Formula & System & Theory & Remark & Result \\
\hline
H interstitial near the interfaces of HfO$_2$ on SiO$_2$ on Si(110) & 1.8 Å into the amorphous SiO2 from interface 1, the upper (110) face of Si against SiO2, bonded to 1 O at charge +1, bonded to 1 Hf + 1 Si at charge -1 & r²SCAN & one site in one model; the H stays a proton, with its electrons on the stack's own atoms; its depth differs with its charge; the same calculation in HSE06 missed its lab check & effective Hubbard correlation energy U of the defect at charge 0 -1.08 eV \\
interstitial H atom near the interface of an Al$_2$O$_3$ layer on Ge(001) & 7.0 Å into the Ge from interface 2, lower (001) face of Ge against Al$_2$O$_3$, bonded to 2 Ge at charge +1 and to 1 Ge at charge -1 & r²SCAN & one site in one model; the same calculation in HSE06 missed its lab check & effective Hubbard correlation energy U of the defect at charge 0 -0.33 eV \\
interstitial O$_2$ molecule in a-InGaO with In:Ga = 1:5 & adjacent to a void, where the 0 charge state is a spin-triplet O$_2$ molecule with one O coordinated to In at 2.55 Å and the other to no cation & HSE06 (relaxed in HSE06) & a learned potential made the glass; not checked against measurements, and a related check on crystals missed; one site in one model; includes a lasting rearrangement of the glass & correlation energy U including structural relaxation 0.41 eV \\
an As vacancy near the interface of Al2O3 on As-terminated In0.5Ga0.5As(001) & 6.8 Å into the In0.5Ga0.5As from interface 1, the upper As-terminated (001) face of In0.5Ga0.5As against Al2O3, at a site bonded to 2 Ga + 2 In & TASK & one site in one model; the same calculation in HSE06 missed its lab check & effective Hubbard correlation energy U of the defect at charge +2 -0.53 eV; effective Hubbard correlation energy U of the defect at charge +1 1.49 eV; effective Hubbard correlation energy U of the defect at charge 0 0.03 eV \\